Calculated properties

Crystal	Theory	Remark	Result
amorphous Al0.52B0.48O1.02N0.32	r²SCAN	a learned potential made the glass	static dielectric constant ε0 6.78
amorphous Al61Hf34Si5 oxide	r2SCAN+rVV10	a learned potential made the glass	volumetric mass density 5.732 g/cm³; Young modulus 148 GPa; mean cationic coordination number ⟨CN⟩ 5.16; mean bond length 1.925 Å; per-atom formation energy -3.39 eV per atom
amorphous Ge42As22S36 (at.%)	r2SCAN+rVV10	a learned potential made the glass	volumetric mass density 4.089 g/cm³; Young modulus 39.2 GPa; mean coordination 3.04; mean bond length 2.390 Å; per-atom formation energy -0.0878 eV per atom
amorphous (ZrO2)0.741(Y2O3)0.176(SiO2)0.082	r²SCAN	a learned potential made the glass	static dielectric constant ε0 21.7
amorphous In47Zn31Si16Sn6 oxide	r2SCAN with HSE06's shift	a learned potential made the glass	n(633 nm) 1.984
amorphous Al59Si34Hf7 oxynitride with 46% N	r²SCAN	a learned potential made the glass	static dielectric constant ε0 9.20
amorphous Ge44Te24Se18S14	r²SCAN	a learned potential made the glass	static dielectric constant ε0 21.6
amorphous (SnO2)0.81(Ga2O3)0.083(Al2O3)0.054(In2O3)0.054	r2SCAN+rVV10	a learned potential made the glass	volumetric mass density 6.205 g/cm³; Young modulus 130 GPa; mean cationic coordination number ⟨CN⟩ 5.61; mean bond length 2.036 Å; per-atom formation energy -1.89 eV per atom
amorphous Ga22Ge15Se63 (at.%)	r2SCAN+rVV10	a learned potential made the glass	volumetric mass density 4.524 g/cm³; Young modulus 27.3 GPa; mean coordination 2.95; mean bond length 2.411 Å; per-atom formation energy -0.406 eV per atom
amorphous (SiO2)0.71(Al2O3)0.213(B2O3)0.077	r2SCAN+rVV10	a learned potential made the glass	volumetric mass density 2.407 g/cm³; Young modulus 76.5 GPa; mean cationic coordination number ⟨CN⟩ 3.96; mean bond length 1.652 Å; per-atom formation energy -2.96 eV per atom
amorphous (HfO2)0.649(Y2O3)0.135(Al2O3)0.115(La2O3)0.101	r2SCAN+rVV10	a learned potential made the glass	volumetric mass density 7.305 g/cm³; Young modulus 137 GPa; mean cationic coordination number ⟨CN⟩ 6.24; mean bond length 2.180 Å; per-atom formation energy -3.70 eV per atom
amorphous As8Se92 (at.%)	r2SCAN with HSE06's shift	a learned potential made the glass	n(1550 nm) 2.651
amorphous Ag24Ge5Sb5Se66 (at.%)	r2SCAN with HSE06's shift	a learned potential made the glass	n(1550 nm) 3.711
amorphous Fe40Ni39B21 (at.%)	r²SCAN	a learned potential made the glass	volumetric mass density 7.827 g/cm³; mean coordination 12.1; mean bond length 2.424 Å; per-atom formation energy -0.0310 eV per atom
amorphous (HfO2)0.703(Al2O3)0.099(ZrO2)0.132(SiO2)0.066	r2SCAN with HSE06's shift	a learned potential made the glass	theoretical Tauc band gap 5.50 eV; n(633 nm) 2.025
amorphous Se60Ga30Ge10	r2SCAN with HSE06's shift	a learned potential made the glass; this method failed a lab check: Tauc gap, between like materials	theoretical Tauc band gap 1.84 eV
amorphous Ge20Sb13Te67 (at.%)	r2SCAN with HSE06's shift	a learned potential made the glass; this method failed a lab check: Tauc gap, between like materials	theoretical Tauc band gap 0.357 eV
amorphous Sb11Se89 (at.%)	r2SCAN+rVV10	a learned potential made the glass	volumetric mass density 4.496 g/cm³; Young modulus 13.6 GPa; per-atom formation energy 0.0314 eV per atom
amorphous ZnO–In2O3–SnO2 (62.2 mol% ZnO, 22 mol% In2O3, 15.9 mol% SnO2)	r2SCAN+rVV10	a learned potential made the glass	volumetric mass density 6.381 g/cm³; Young modulus 110 GPa; mean cationic coordination number ⟨CN⟩ 4.99; mean bond length 2.074 Å; per-atom formation energy -1.68 eV per atom
amorphous Si0.59B0.41O1.51N0.19	r2SCAN with HSE06's shift	a learned potential made the glass	theoretical Tauc band gap 6.51 eV; n(633 nm) 1.510
amorphous (SiO2)0.844(P2O5)0.092(B2O3)0.064	r2SCAN+rVV10	a learned potential made the glass	volumetric mass density 2.254 g/cm³; Young modulus 56.7 GPa; mean cationic coordination number ⟨CN⟩ 3.91; mean bond length 1.588 Å; per-atom formation energy -2.79 eV per atom
amorphous Sn8Si16Se55S21 (at.%)	r2SCAN with HSE06's shift	a learned potential made the glass	n(1550 nm) 2.314
amorphous Ge34Sb6Te48Se12 (at.%)	r2SCAN with HSE06's shift	a learned potential made the glass; this method failed a lab check: Tauc gap, between like materials	theoretical Tauc band gap 0.509 eV
amorphous Zr0.54Hf0.38Ba0.08O0.77N0.77	r²SCAN	a learned potential made the glass	static dielectric constant ε0 26.2